Computed values

- Cd3Ga2Te6 in C2: HSE06 theoretical band gap 1.50 eV
- α-NaFeO2: r2SCAN+U theoretical least direct gap 2.07 eV
- monoclinic KScP2O7 in P21/c, #14: r2SCAN density 2.74 g/cm³, energy above competing phases -34 meV/atom, cohesive energy 5.74 eV/atom
- Sc2NF in R-3m: r2SCAN net magnetic moment 0.00 μB/atom